First-principles data

Calculations on Cs3P7 [No. 76] with r2SCAN+rVV10 shifted to the HSE06 gap yield an onset of direct absorption at 1 per μm of 3.16 eV, a calculated onset above band gap of 0.08 eV, an onset of direct absorption at 10 per μm of 3.23 eV, a direct absorption at 589 nm of 0.00 per μm and an efficiency of an ideal solar cell 0.5 μm thick by direct absorption of 3.0 %.